First-principles data

When a neutral titanium vacancy in YTiNO2 (I212121, no. 24) (40-atom cell) is calculated with HISS, the calculated gap between filled and empty levels is 1.984 eV, the net spin moment of the cell is 2 μB and the largest spin moment on one atom is 0.390 μB.

We ran HSE on TaRhCu4 (F-43m) and found that its formation energy is -0.1 eV/atom.

We ran GGA-PBEsol on the (001) surface plane of YZr5Zn6 (Immm, no. 71) (7.1 Å film) and found that its surface energy is 1.8 J/m2.

When a neutral As vacancy (site 2 of 4) in Ga5Al3As4Sb4 (Cm) (32-atom cell) is calculated with r²SCAN, the mean outward shift of the defect site's first shell of neighbours is -0.207 Å and the largest shift of a host atom is 0.932 Å.